Simulation summary

PBEsol on r²SCAN geometries run on clean m-HfO2(-111), one impact of a neutral 5 eV H atom, incident along the normal, aimed at a point 0.1 Å from the highest Hf atom, on a line that passes 1.69 Å from O at the top and 0.10 Å from Hf 0.9 Å below the top, slab at 0 K, at the moment of the greatest force on the projectile (remark: not checked against measurements; one trajectory, not a mean) finished: potential energy with respect to the substrate at rest and the projectile at infinite separation = 4.73 eV
PBEsol on r²SCAN geometries run on (0001)-oriented graphite, one impact of a neutral 30 eV Ar atom, incident along the normal, on a line that passes 0.08 Å from C at the top and 1.36 Å from C at the top, slab at 0 K, at the moment of the greatest force on the projectile (remark: not checked against measurements; one trajectory, not a mean) finished: potential energy with respect to the substrate at rest and the projectile at infinite separation = 14.45 eV
RPBE on r²SCAN geometries run on bare (100) face of W, one impact of a neutral 15 eV He atom, incident along the normal, on a line that passes 0.77 Å from W at the top and 1.23 Å from W 1.5 Å below the top, slab at 0 K, at the moment of the greatest force on the projectile (remark: not checked against measurements; one trajectory, not a mean) finished: potential energy with respect to the substrate at rest and the projectile at infinite separation = 10.11 eV
DFT (r2SCAN) run on bare Si(100), with buckled dimers (p(2×2)), one impact of a neutral 5 eV H atom, incident along the normal, aimed at a point 0.1 Å from the highest Si atom, on a line that passes 0.10 Å from Si at the top and 1.82 Å from Si 1.4 Å below the top, slab at 0 K, at the moment of the greatest force on the projectile (remark: not checked against measurements; one trajectory, not a mean) finished: potential energy with respect to the substrate at rest and the projectile at infinite separation = 4.74 eV
DFT (r2SCAN) run on bare (110) face of Mo, one impact of a neutral 25 eV Ar atom, incident along the normal, on a line that passes 0.87 Å from Mo at the top and 0.84 Å from Mo 2.1 Å below the top, slab at 0 K, at the moment of the greatest force on the projectile (remark: not checked against measurements; one trajectory, not a mean) finished: potential energy with respect to the substrate at rest and the projectile at infinite separation = 14.70 eV
r²SCAN+rVV10 on r²SCAN geometries run on rearranged form of amorphous SiO2 with F, one impact of a neutral 50 eV Ar atom, incident along the normal, aimed at a point 0.1 Å from the middle of the widest gap between the top atoms, on a line that passes 1.84 Å from F 0.5 Å below the top and 1.56 Å from O 1.2 Å below the top, slab at 0 K, at the moment of the greatest force on the projectile (remark: not checked against measurements; one trajectory, not a mean; a learned potential made the glass) finished: potential energy with respect to the substrate at rest and the projectile at infinite separation = 20.49 eV
DFT (r2SCAN) run on single MoS2 sheet, one impact of a neutral 25 eV He atom, incident along the normal, on a line that passes 1.44 Å from S at the top and 1.89 Å from S at the top, slab at 0 K, at the moment of the greatest force on the projectile (remark: not checked against measurements; one trajectory, not a mean) finished: potential energy with respect to the substrate at rest and the projectile at infinite separation = 5.01 eV
r²SCAN+rVV10 on r²SCAN geometries run on bare Pt(111), one impact of a neutral 4 eV Xe atom, incident at 45° from the normal, on a line that passes 0.88 Å from Pt at the top and 1.29 Å from Pt at the top, slab at 0 K, at the moment of the greatest force on the projectile (remark: not checked against measurements; one trajectory, not a mean) finished: potential energy with respect to the substrate at rest and the projectile at infinite separation = 1.57 eV
DFT (r2SCAN) run on bare (111) face of Cu, one impact of a neutral 25 eV Ne atom, normal incidence, aimed 0.1 Å from the topmost Cu atom, impact parameters 0.10 Å to top-layer Cu and 1.36 Å to Cu lying 2.1 Å below the top, slab temperature 0 K, at maximum force on the projectile (remark: not checked against measurements; the pseudopotentials make the closest collision's repulsion too low; one trajectory, not a mean) finished: potential energy with respect to the substrate at rest and the projectile at infinite separation = 19.23 eV
DFT (r2SCAN) run on Cl:Si0.5Ge0.5(100)-2×1 with one terminal Cl on each of the two atoms of every dimer, one impact of a neutral 25 eV Ar atom, incident along the normal, aimed at a point 0.1 Å from the middle of the widest gap between the top atoms, on a line that passes 1.85 Å from Ge 1.2 Å below the top and 0.23 Å from Ge 2.5 Å below the top, slab at 0 K, at the moment of the greatest force on the projectile (remark: not checked against measurements; one trajectory, not a mean) finished: potential energy with respect to the substrate at rest and the projectile at infinite separation = 17.70 eV